DFT results

crystal  symmetry  method  result
Y2Hf4Mo9Re3  P-3m1  GGA-PBE  cohesive energy per atom 6.49 eV atom⁻¹; DOS at EF 0.55 per eV per atom
BaSi₂P₂ON₆  Pmn2₁, orthorhombic  r²SCAN  cohesive energy per atom 5.49 eV atom⁻¹
CsAgSc₂S₄  R3m, rhombohedral  r²SCAN  cohesive energy per atom 4.62 eV atom⁻¹